DFT results

La<sub>2</sub>PtSi<sub>3</sub> in P6/mmm by r²SCAN → electronic density of states at the Fermi level N(E<sub>F</sub>) 0.50 per eV per atom
RaCa<sub>2</sub>(CO<sub>3</sub>)<sub>2</sub>F<sub>2</sub> in Cmcm by r²SCAN → ΔE(VB1–VB2) 0.03 eV